DFT results

r²SCAN run on Sc6GeS5 (C2/m) finished: elastic stiffness constant C11 = 176 GPa, elastic stiffness constant C12 = 51.7 GPa, elastic stiffness constant C13 = 68.2 GPa, elastic stiffness constant C22 = 177 GPa, elastic stiffness constant C23 = 69.2 GPa, elastic stiffness constant C33 = 158 GPa
r²SCAN+U+rVV10 run on VO(SeO3)·H2O (P-1) finished: elastic stiffness constant C44 = 26.7 GPa, elastic stiffness constant C55 = 23.8 GPa, elastic stiffness constant C66 = 31.2 GPa, elastic stiffness constant C14 = -7.6 GPa, elastic stiffness constant C15 = 0.4 GPa, elastic stiffness constant C16 = 6.1 GPa
r²SCAN run on RhGeSbO6 (P-31c) finished: elastic stiffness constant C11 = 421 GPa, elastic stiffness constant C12 = 172 GPa, elastic stiffness constant C13 = 138 GPa, elastic stiffness constant C33 = 262 GPa, elastic stiffness constant C44 = 137 GPa, elastic stiffness constant C15 = 26.8 GPa
r²SCAN run on SnAg2Pd6 (C2/m) (remark: elastically unstable) finished: elastic stiffness constant C11 = 242 GPa, elastic stiffness constant C12 = 110 GPa, elastic stiffness constant C13 = 101 GPa, elastic stiffness constant C22 = 255 GPa, elastic stiffness constant C23 = 89.1 GPa, elastic stiffness constant C33 = 266 GPa